| Crystal | Space group | Case | Theory | Remark | Result |
|---|---|---|---|---|---|
| tin telluride (Sn5Te6) | C2/m, monoclinic | (110) face, 18.6 Å thick film | DFT (PBEsol) | - | workfunction 4.64 eV |
| (100) AlAsO4 surface | Cmmm, orthorhombic | 9.0 Å thick film | r²SCAN+rVV10 | - | surface energy γ 2.88 J/m2 |
| copper gallium germanide (Cu12Ga3Ge) | Fmm2, orthorhombic | - | DFT (PBEsol) | doubtful | mixing energy relative to Cu3Ge and Cu3Ga in the Pmmn structure 0.064 meV/atom |
| tantalum tungsten nitride (TaWN) | P4/nmm, tetragonal | (100) face, 4.6 Å thick film | DFT (PBEsol) | - | workfunction 4.18 eV |
| SrNi2As2O8 | R-3, rhombohedral | neutral vacancy on the O sublattice (4-fold site), pure-element reservoirs, 52-atom supercell | HSE06 hybrid DFT | doubtful: it includes the strain energy of another functional's geometry | E_f 1.93 eV |
| intermetallic TiRhPtZn | I-4m2, tetragonal | Mn-on-Rh substitution, Mn doping level: 20% | PBEsol+DMFT | - | largest persistent d-electron local moment in the paramagnet 2.930 μB; max. instantaneous d moment 3.183 μB |
| YPt3P | I4mm | (100) surface, 4.0 Å film | DFT (PBEsol) | - | workfunction 4.04 eV |
| cesium lithium manganese telluride (CsLiMnTe2) | I-4m2, tetragonal | Ga-on-Mn substitution, substitution level 1/5 | HSE06 hybrid DFT | not the ground state | computed maximum bandgap in the neighbourhood of the Fermi energy 1.028 eV; computed energy of the lowest unoccupied state relative to the highest occupied state 0.712 eV; M_tot per cell 19 μB; largest single-site spin moment (m_max) 4.611 μB |
| intermetallic RuPt2CuAl8 | P422, tetragonal | - | r²SCAN-L | - | density of states within about 0.4 eV of the Fermi energy 0.435 states/eV per atom |
| ordered In0.25Ga0.75As | Pm-3m, cubic | - | GFN1-xTB (tight binding) | - | G_Hill 27.26 GPa; VRH Young's modulus 73.64 GPa; VRH Poisson's ratio 0.351 |
| Ag3TeSe3Br | R3m | Sb substituting for Se, 1 in 12 | DFT (PBEsol) | - | M_tot per cell 1 μB; largest single-site spin moment (m_max) 0.250 μB |
| potassium gadolinium telluride (KGdTe4) | P4/nbm, tetragonal | (100) face, 6.7 Å thick film | PET-OMat-S+D3(BJ) (machine-learned potential) | - | surface energy γ 0.55 J/m2 |
| InAl5N5As | P3m1, trigonal | Si-on-N substitution (site 1 of 5), substitution level 1/15 | r²SCAN+SOC | - | density of states within about 0.4 eV of the Fermi energy 0.062 states/eV per atom |
| Ta2Ru3IrAl2 | P4mm | neutral Ta vacancy (8-fold site), 32-atom cell, from the pure elements | r2SCAN meta-GGA | - | E_f 3.14 eV |
| ZrSnTe4 | Imma | (110) surface, 5.6 Å film | HSE06 hybrid DFT | - | computed band gap 0.00 eV |
| tantalum molybdenum carbide (Ta6MoC7) | C2/m, monoclinic | Sc-on-Ta substitution (site 1 of 3), substitution level 1/18 | HSE06 hybrid DFT | doubtful: the cell isn't fully relaxed | density of states within about 0.4 eV of the Fermi energy 0.265 states/eV per atom |